Task: estimate the PBEsol result for neutral V_N (site 3 of 4) in In6GaAlN8 (P3m1, #156) (32-atom cell, from the pure elements).
Answer: energy of formation 2.14 eV

Q: What does HSE03 give for dithallium oxide (R-3m, #166)?
A: The theoretical energy band gap is 0.92 eV.

Q: What does PBEsol give for the (11-20) surface of HgZnO2 (P3m1) (5.0 Å film)?
A: The electron affinity χ is 4.59 eV.

Task: estimate the rev-vdW-DF2 result for PbSi3C3Sn (P3m1, #156).
Answer: atomic volume 15.3 Å³ per atom

Task: estimate the HSE06@PBE result for the (110) surface plane of hawleyite (cadmium monosulfide) (6.2 Å film).
Answer: theoretical smallest valence-to-conduction band gap at the same k-point 2.683 eV
Experiment gives bulk CdS (sphalerite, F-43m) a band gap of 2.42 eV (298 K).

Q: What does PBEsol give for normal spinel magnesium thioindate?
A: The ω_max(Γ) of the simulation cell is 345.1 1/cm.

Q: What does r²SCAN give for O_C in Hf2CSn MAX phase (1 in 8) (remark: doubtful)?
A: The substitution energy E_sub is -2.16 eV.

Q: What does r2SCAN+D4 give for neutral Cd_Se (next to 3 Cd and 1 Zn) in Cd3ZnSe2Te2 (P3m1, #156) (32-atom cell, from the pure elements) (remark: doubtful: it includes the strain energy of another functional's geometry)?
A: The energy of formation is 3.87 eV.

Q: What does PBEsol give for the (11-20) AgAuSSe surface (R3m, #160) (6.0 Å film)?
A: The theoretical energy band gap is 0.00 eV.

Task: estimate the GLLB-SC result for the (010) ordered GaP0.8As0.2 surface (Cm, #8) (3.9 Å film).
Answer: theoretical smallest valence-to-conduction band gap at the same k-point 3.083 eV
As measured, GaP0.8As0.2 (alloy, F-43m) has a smallest direct gap of 2.44 eV (polycrystal, 1e+17 carriers per cm³, 300 K, electroreflectance).

Task: estimate the PBEsol result for ordered PdGe0.5Si0.5 (P21, #4).
Answer: lattice parameter a 4.974 angstrom, cell parameter along the b axis 4.729 angstrom, lattice parameter c 5.098 angstrom, crystal density 8.740 g/cm3, average distance from each atom to its closest neighbor 2.488 angstrom and interaxial angle β in the conventional cell 96.39 degrees

Task: estimate the PBEsol result for ScTaC2 (R-3m).
Answer: lowest ω_opt(Γ) (< 0 if imaginary) 193.3 1/cm